Simulation summary

According to HISS, substitutional F at the O site in a-InGaZnO with In:Ga:Zn = 5:1:3 (remark: a learned potential made the glass; not checked against measurements; the sites that gave a value needn't be typical) has a standard deviation over sites of the reaction energy of filling the O vacancy (from ½F2, charge 0 when empty and +1 when filled, Fermi level at the conduction band minimum) of 0.52 eV and a standard deviation over sites of the reaction energy of filling the O vacancy (from ½F2, charge +2 when empty and +1 when filled, Fermi level at the conduction band minimum) of 0.33 eV.